First-principles data

α-cristobalite SiO2(101) with 4.9 single silanols per nm², reaction O-H* + Hf(MeCp)2Me(OMe) → O-Hf(MeCp)Me(OMe)* + MeCpH (first ligand exchange), 1.63 nm² cell by r²SCAN+rVV10 (remark: this method missed its lab check on barriers) => surface reaction barrier from the adsorbed reactant, E$_{act}$ 1.22 eV, apparent barrier referenced to separated reactants 0.02 eV, activation energy of the reverse reaction starting from the adsorbed products 0.83 eV, overall reaction barrier, maximum energy rise from any state to a subsequent state, including product desorption 1.22 eV
H-terminated Si(111) (one H per surface Si atom), etch step (*Si)GeHCl2 + H2O(g) → *SiH + GeHCl2(OH)(g) (H2O breaking the last Ge-Si back bond), 1.15 nm² surface cell by HSE06-D3(BJ)//r²SCAN+rVV10 with a ωB97M-V cluster correction (remark: r2SCAN+rVV10 missed its lab check on barriers) => E(TS) − E(adsorbed reactants) 2.21 eV, ΔE‡ measured from the separated reactants 1.98 eV, reverse barrier height measured from the adsorbed product state 1.91 eV